Simulation summary

compound, space group, method, result
C28H24N2O4S4, "P-1, no. 2", r2SCAN+rVV10, CBM effective mass 2.14 m_0
CrNi2Rh, "P4/mmm, no. 123", PET-OMat-S (machine-learned potential), polycrystalline shear modulus in the Voigt-Reuss-Hill approximation 105.9 GPa; isotropic Young's modulus in the Voigt–Reuss–Hill (VRH) scheme 268.6 GPa; C11 281.7 GPa; C12 142.2 GPa; C13 149.1 GPa; C33 291.4 GPa